Simulation summary

Crystal  Symmetry  Functional  Remark  Result
GeInSrZn2  #107  DFT (r2SCAN)  -  interband ε_2 at 0.5 eV 21; interband ε_2 at 0.75 eV 16; interband ε_2 at 1 eV 11; interband ε_2 at 1.25 eV 15; interband ε_2 at 1.5 eV 22; interband ε_2 at 2 eV 21
N2OTi2  #1  hybrid DFT (HSE06)  -  computed E_g 2.06 eV
Bi3Sc5  #193  DFT (r2SCAN)  -  ρ × λ (worst axis) 40.7 ×10⁻¹⁶ Ω m²; spin polarisation of the current 35 %
AgBr6KPu  #163  r2SCAN+U  -  E_f -1.44 eV atom⁻¹
Ba2CoO4  Cmcm  r2SCAN+U  -  electron density-of-states effective mass 6.9 mₑ; N_C (300 K) 4.6e+20 cm⁻³; separation between the lowest conduction band and the next one of the same spin 0.02 eV; DOS effective mass m*_DOS (holes) 23 mₑ; N_v at 300 K 2.8e+21 cm⁻³; separation of the two highest valence bands in the VBM spin channel 0.00 eV
AlCaMgZn2  #119  DFT (r2SCAN)  -  stiffness coefficient c11 74.2 GPa; stiffness coefficient c12 42.1 GPa; stiffness coefficient c13 44.1 GPa; stiffness coefficient c33 83.4 GPa; stiffness coefficient c44 33.6 GPa; stiffness coefficient c66 38.3 GPa
BiGdNi  #216  r2SCAN shifted to the HSE06 gap  -  direct absorption coefficient at 589 nm 53 per μm; η_max of an ideal 0.5 μm thick solar cell (direct transitions only) 4.1 %
CrIn3S8Zr3  #11  DFT (r2SCAN)  -  magnetic moment per atom 0.00 μB/atom
NiPd3Sn4Sr2  #115  DFT (r2SCAN)  -  electronic density of states at the Fermi level N(E_F) 0.49 per eV per atom
AuLa4Pd7  #2  DFT (r2SCAN)  -  average volume per atom 21.7 Å³/atom
AgCs2NpO6  #139  hybrid DFT (HSE06)  Its Ag is formally divalent, but has no moment here. Opposed spins weren't tried, and may lie lower and have a far wider gap, so this state and its values may be false  computed E_g 1.76 eV
Mg2Pt4AlSi3  P-4m2  DFT (r2SCAN)  -  small-sphere absorption in water over the 400–700 nm range 21 μm²/μm³; small-sphere absorption in water over the 700–1350 nm range 5.4 μm²/μm³
As2La4SnTe  #10  r2SCAN+rVV10  -  tellurium 5s density of states at the Fermi energy per eV per tellurium atom 0.00; tellurium 5p density of states at the Fermi energy per eV per tellurium atom 0.022
HfW4Zr  #216  DFT (r2SCAN)  -  EFG V_zz (Hf) 0.00 ×10²¹ V/m²; EFG V_zz (Zr) 0.00 ×10²¹ V/m²; EFG V_zz (W) -12.1 ×10²¹ V/m²; EFG asymmetry (W) 0.00
MoNb14Pd  #123  DFT (r2SCAN)  -  distance between the nearest niobium and molybdenum atoms 2.81 Å; Nb–Nb nearest-neighbor distance 2.82 Å; distance between the nearest niobium and palladium atoms 2.86 Å
AuIrTe4  P2/m  r2SCAN+rVV10  -  per-atom electron population of the occupied Te(5p) states 4.1; occupied Te 5p band center relative to the Fermi level -3.76 eV